According to rev-vdW-DF2, the reaction Ti(NH3)CpCl2* → TiCpCl2* + NH3* on N/Ti-terminated TiN(100) has a dTS(Ti-N), breaking bond of 2.44 Å, a magnitude of the imaginary vibrational wavenumber at the saddle point, slab kept rigid of 56 cm^-1, a net QTAIM charge on the adsorbate in the transition state of -0.32 e and a zero-point energy correction to the forward activation energy of -0.02 eV.